First-principles data

Compound	Space group	Case	Functional	Result
KOsO3	#227	-	r²SCAN+rVV10	formation energy -1.45 eV per atom
Li3P7	R3c	-	r²SCAN	theoretical band gap 2.04 eV
BaAlO(BO3)	#19	-	r²SCAN	volume 14.7 Å³ per atom
BiSn2Se2I3	Cmc21	-	r²SCAN	electronic permittivity by r2SCAN 9.00
NaBa2O	#67	-	GGA-PBE	theoretical band gap 0.00 eV
double perovskite Cs2NaBiF6	-	-	r²SCAN	bulk modulus 37 GPa
K2NbVN4	#51	-	r²SCAN+rVV10	bulk modulus 80 GPa
AgCuF6	#148	-	HSE06+D3	formation energy -1.13 eV per atom
Sr2NbVO6	#87	-	r²SCAN+U	largest atomic moment 1.44 μB; magnetisation 0.00 T; lead of parallel spins over the best other order -44 meV per magnetic atom
Ca4Pd7As6	#229	-	r²SCAN	magnetic moment 0.00 μB per atom
LuCo5	#191	double counting: fixed, kelvin: 600	PBEsol+DMFT at 600 K with a fixed double counting, paramagnetic	paramagnet's gap by DMFT 0.0 eV; mass enhancement by DMFT 2.2; electronic heat capacity coefficient γ by DMFT, per formula unit 84.5 mJ/(mol K²); paramagnet's largest lasting local moment along one axis by DMFT 0.7 μB; largest instantaneous local moment along one axis by DMFT 1.58 μB
AgCl3	#5	-	GGA-PBE	formation energy -0.25 eV per atom